- Ta2In3 in P4/m: MACE-MPA-0 (machine-learned potential) G_Hill 35.07 GPa, Young's modulus (Voigt–Reuss–Hill average) 96.21 GPa, C11 169.0 GPa, C12 106.3 GPa, C13 104.1 GPa, C33 159.2 GPa
- trigonal SrAl2SnO6 (strontium aluminum tin oxide) in P-3m1, no. 164: rev-vdW-DF2 lowest zone-center optical phonon frequency (negative if imaginary) 90.93 1/cm